First-principles data

DFT-PBEsol gives WRuO4 (P-421m) (+3% biaxial strain in the (001) plane) (remark: doubtful) a ΔE vs. the undeformed cell of 26.14 meV atom⁻¹.
PET-OMAD-S (machine-learned potential) predicts that CdPbSSe (R3m) (+2% biaxial strain in the (10-10) plane) has a ΔE vs. the undeformed cell of 4.826 meV atom⁻¹ and a mean in-plane stress σ_∥ (positive = tensile) of 1.602 GPa.
DFT-PBEsol gives ordered In0.5Ga1.5O3 (R3) (-0.8% biaxial strain parallel to (0001)) a ΔE vs. the undeformed cell of 1.940 meV atom⁻¹ and a mean in-plane stress σ_∥ (positive = tensile) of -3.432 GPa.
PBE+D3(BJ) predicts that Mo3SnS4Se4 (Pmm2) (-0.75% biaxial strain parallel to (010)) (remark: doubtful) has a ΔE vs. the undeformed cell of 1.248 meV atom⁻¹.
PET-MAD-S 1.6 (machine-learned potential) predicts that cubic ScN (-2.25% biaxial strain parallel to (001)) has a ΔE vs. the undeformed cell of 18.89 meV atom⁻¹ and a mean in-plane stress σ_∥ (positive = tensile) of -12.65 GPa.
DFT-PBE predicts that TaNbO5 (Pm) (-1.5% uniaxial strain along [001]) has a ΔE vs. the undeformed cell of 1.367 meV atom⁻¹ and a uniaxial stress (tension positive) of -1.895 GPa.
CHGNet 0.3.0 (machine-learned potential) gives ordered Hf0.5Ti0.5O2 (Pmmm) (uniaxially strained by -3.6% along [100], zero transverse strain) a ΔE vs. the undeformed cell of 20.91 meV atom⁻¹ and a uniaxial stress (tension positive) of -16.17 GPa.
DFT (LDA) predicts that Pb3CdTe4 (Imma) (-1.6% biaxial strain parallel to (100)) has a ΔE vs. the undeformed cell of 7.368 meV atom⁻¹ and a mean in-plane stress σ_∥ (positive = tensile) of -2.527 GPa.
PET-OMAD-S (machine-learned potential) gives ordered Cd0.625Hg0.375Te (Pm) (-1.5% biaxial strain parallel to (010)) a ΔE vs. the undeformed cell of 2.579 meV atom⁻¹ and a mean in-plane stress σ_∥ (positive = tensile) of -0.791 GPa.
PET-OMAD-S (machine-learned potential) gives a sheet of Bi4SeTe5 (+1% uniaxial strain along a shortest lattice vector) a ΔE vs. the undeformed cell of 0.396 meV atom⁻¹ and a uniaxial stress (tension positive) of 0.394 N/m.
r²SCAN+D3(BJ) gives ordered Ba0.5Sr0.5TiO3 (P4mm) (uniaxial strain ε = -1.2% along [100]) a ΔE vs. the undeformed cell of 1.485 meV atom⁻¹ and a uniaxial stress (tension positive) of -3.251 GPa.
DFT-PBEsol gives ScAlO3 perovskite (Pnma) (-0.75% biaxial strain in the (010) plane) a ΔE vs. the undeformed cell of 1.517 meV atom⁻¹ and a mean in-plane stress σ_∥ (positive = tensile) of -3.229 GPa.
PET-MAD-S 1.6+D3(BJ) (machine-learned potential) predicts that cubic RuO4 (biaxially strained by +2.4% in the (111) plane, cell otherwise fixed) has a ΔE vs. the undeformed cell of 1.360 meV atom⁻¹ and a mean in-plane stress σ_∥ (positive = tensile) of 0.558 GPa.
MACE-MPA-0 (machine-learned potential) gives LaYNb2O8 (C2) (+4.5% shear strain between [100] and [010]) a ΔE vs. the undeformed cell of 3.057 meV atom⁻¹ and a shearing stress (τ) of 1.584 GPa.
PET-OMAD-S (machine-learned potential) predicts that Ti3CN2 (Immm) (-1.6% biaxial strain parallel to (001)) has a ΔE vs. the undeformed cell of 8.966 meV atom⁻¹ and a mean in-plane stress σ_∥ (positive = tensile) of -9.735 GPa.
MACE-MPA-0+D3(BJ) (machine-learned potential) predicts that ordered Zn2Ge0.5Si0.5O4 (I-4) (uniaxial strain ε = +4.5% along [100]) has a ΔE vs. the undeformed cell of 4.879 meV atom⁻¹ and a uniaxial stress (tension positive) of 3.089 GPa.
RPBE+SOC gives LaYO3 (P-3m1) (+2.4% biaxial strain parallel to (0001)) a ΔE vs. the undeformed cell of 11.36 meV atom⁻¹ and a mean in-plane stress σ_∥ (positive = tensile) of 4.690 GPa.
PET-OMat-S (machine-learned potential) predicts that ordered W0.5Mo0.5 (Cmmm) (-3% biaxial strain parallel to (001)) has a ΔE vs. the undeformed cell of 45.93 meV atom⁻¹ and a mean in-plane stress σ_∥ (positive = tensile) of -16.29 GPa.
SevenNet-l3i5 (machine-learned potential) gives Na2CoGeO4 (Pmn21) (+2% biaxial strain in the (100) plane) a ΔE vs. the undeformed cell of 4.422 meV atom⁻¹ and a mean in-plane stress σ_∥ (positive = tensile) of 2.528 GPa.
DFT-PBEsol predicts that ordered MgSe0.25Te0.75 (Cm) (+1.5% biaxial strain parallel to (001)) has a ΔE vs. the undeformed cell of 1.665 meV atom⁻¹ and a mean in-plane stress σ_∥ (positive = tensile) of 0.642 GPa.
PET-OMAD-S (machine-learned potential) gives ordered Ga0.25Al0.75P0.5As0.5 (Pm) (uniaxially strained by +2.4% along [001], zero transverse strain) a ΔE vs. the undeformed cell of 5.077 meV atom⁻¹ and a uniaxial stress (tension positive) of 3.102 GPa.
PET-OMAD-S (machine-learned potential) gives ordered Sn0.5Ge0.5O2 (P2/c) (biaxially strained by -3.6% in the (100) plane, cell otherwise fixed) a ΔE vs. the undeformed cell of 42.66 meV atom⁻¹ and a mean in-plane stress σ_∥ (positive = tensile) of -19.48 GPa.
GFN1-xTB (tight binding) gives InAl2PAs2 (Imm2) (-1.2% biaxial strain in the (010) plane) a ΔE vs. the undeformed cell of 2.149 meV atom⁻¹ and a mean in-plane stress σ_∥ (positive = tensile) of -1.260 GPa.
SevenNet-l3i5 (machine-learned potential) predicts that ordered CrHf0.5Zr0.5N2 (Cmmm) (-3% biaxial strain parallel to (001)) has a ΔE vs. the undeformed cell of 23.68 meV atom⁻¹ and a mean in-plane stress σ_∥ (positive = tensile) of -12.28 GPa.
DFT-PBE gives Y4AsO4Cl (P2/m) (uniaxial strain ε = -1% along [010]) a ΔE vs. the undeformed cell of 0.768 meV atom⁻¹ and a uniaxial stress (tension positive) of -1.375 GPa.
GFN1-xTB (tight binding) gives NbTi5C2N2 (C2) (biaxially strained by +2% in the (001) plane, cell otherwise fixed) a ΔE vs. the undeformed cell of 12.54 meV atom⁻¹ and a mean in-plane stress σ_∥ (positive = tensile) of 8.809 GPa.
PET-OMat-S (machine-learned potential) gives Ge3Hf3N8 (P-6) (-1% biaxial strain parallel to (0001)) a ΔE vs. the undeformed cell of 2.283 meV atom⁻¹ and a mean in-plane stress σ_∥ (positive = tensile) of -2.452 GPa.
PET-OMat-S (machine-learned potential) gives 4H-BaMnO3 (biaxially strained by +3% in the (11-20) plane, cell otherwise fixed) (remark: not the ground state) a ΔE vs. the undeformed cell of 18.91 meV atom⁻¹ and a mean in-plane stress σ_∥ (positive = tensile) of 6.992 GPa.
RPBE predicts that ordered In0.5Al0.5Sb (P3m1) (-0.5% biaxial strain parallel to (0001)) has a ΔE vs. the undeformed cell of 0.509 meV atom⁻¹ and a mean in-plane stress σ_∥ (positive = tensile) of -0.483 GPa.
DFT-PBEsol gives 2H-ScCuO2 (+1.2% biaxial strain parallel to (10-10)) a ΔE vs. the undeformed cell of 3.727 meV atom⁻¹ and a mean in-plane stress σ_∥ (positive = tensile) of 3.905 GPa.
GFN1-xTB (tight binding) gives InGa5P6 (P3m1) (+1.8% shear strain between [1-100] and [11-20]) a ΔE vs. the undeformed cell of 0.798 meV atom⁻¹ and a shearing stress (τ) of 0.648 GPa.
PET-MAD-S 1.6 (machine-learned potential) gives ZrMoN2 (C2/m) (+0.8% biaxial strain in the (001) plane) a ΔE vs. the undeformed cell of 1.695 meV atom⁻¹ and a mean in-plane stress σ_∥ (positive = tensile) of 2.928 GPa.